DFT results

formula  space group  case  method  remark  average electron effective mass [m0]
F4H2K3Lu  C2/m, monoclinic  -  vdW-DF-C09  doubtful  1.35
C2H9N4O4P  Cc  -  rVV10  doubtful  2.99
Br6C2Zn  P2_1/c, monoclinic  at 2 GPa  HLE17  -  1.20
CsCl-type strontium sulfide  -  -  v2-sregTM  -  0.37
C9H5F3MoO3  P1, triclinic  -  HSE06+D3(BJ)  doubtful  8.84
Cl2Rb  I4/mmm, tetragonal  (110)-plane biaxial strain: -1.5%  r²SCAN+D3(BJ)  -  1.41
HgMg4PbSe4Te2  Cm, monoclinic  +3% biaxial strain in (010), no Poisson relaxation  SCAN+rVV10  -  0.26
AlC3Ge2NSi  Pm, monoclinic  -  HSE06  -  0.36